Calculated properties

amorphous HfSiO$_{4}$ network, reaction Hf-O + H2S → Hf-SH + H-O of one molecule with one Hf-O bond, transition-state structure at one low-product-energy Hf–O bond of 1.97 Å, attacked Hf with 6 O neighbours, leaving O with 2 Hf neighbours, bond angle 107° to it at the leaving O by r²SCAN+rVV10 (remark: a learned potential made the glass; other bonds change too; the attacked bond doesn't fully break) → q$_{Bader}$(attacked Hf) 2.65 e, Bader effective charge of the departing O atom -1.21 e, atoms-in-molecules (AIM) net charge of the molecule's sulfur -0.54 e, QTAIM charge of the transferred H atom 0.38 e